DFT results

When Mg₂Cd₂HgSSe₄ (Pm) is calculated with LDA, the electron band mass is 0.06 mₑ.
We ran r²SCAN on YSc₃Al₂N₆ (Pm) and found that its electron band mass is 0.53 mₑ.
When NaLiTaNbO₆ (R3) is calculated with revPBE (remark: doubtful), the electron band mass is 2.22 mₑ.
When GeSb2Se4 (R3m) is calculated with rev-vdW-DF2 (remark: doubtful: the gap is so narrow that the bands may be inverted), the electron band mass is 0.16 mₑ.
When Rb4IrCuC4 (P-3m1) is calculated with PBEsol, the electron band mass is 0.31 mₑ.
We ran LDA on a freestanding sheet of hexagonal MoTe₂ (thickness 1 layer) and found that its electron band mass is 0.58 mₑ.
We ran PBE on a freestanding sheet of ZrSn₂Se₆ (remark: doubtful: the gap is so narrow that the bands may be inverted) and found that its electron band mass is 0.49 mₑ.
We ran revPBE on TiGeSi₂N₄O₂ (P1) (remark: doubtful) and found that its electron band mass is 1.44 mₑ.
We ran PBEsol on Mg₂SiGeP₄ (I4̄) and found that its electron band mass is 0.39 mₑ.
When MgHgZn2S4 (Pm) is calculated with PBEsol, the electron band mass is 0.14 mₑ.
When GaAlSb₂ (Pmc2₁) is calculated with r²SCAN, the electron band mass is 0.15 mₑ.
We ran PBE+D3(BJ) on a sheet of WMoSe4 (Pmma) (1 layer) (remark: doubtful) and found that its electron band mass is 0.68 mₑ.
We ran PBE+D3(BJ) on InGaS₂ (R3m) and found that its electron band mass is 0.16 mₑ.
When cubic perovskite LaAlO₃ is calculated with PBEsol, the electron band mass is 0.52 mₑ.
When InAlO₃ (R32) is calculated with PBE, the electron band mass is 0.25 mₑ.
When a sheet of BN (P-6m2) (3 layers) is calculated with r2SCAN+rVV10, the electron band mass is 0.49 mₑ.